Computed values

With r²SCAN+U+rVV10, we obtain for Cl₃CsTi (P6₃/mmc, No. 194) an atomic volume of 28.0 Å³/atom.
With r²SCAN, we obtain for Ge₂MgMn₂ (I4/mmm, No. 139) an atomic volume of 17.6 Å³/atom.
With HSE06, we obtain for Be₂Bi₂O₅ (C2/c, No. 15) an atomic volume of 11.7 Å³/atom.
Calculations on Li₂PbZn (Fm-3m, No. 225) with r²SCAN yield an atomic volume of 17.8 Å³/atom.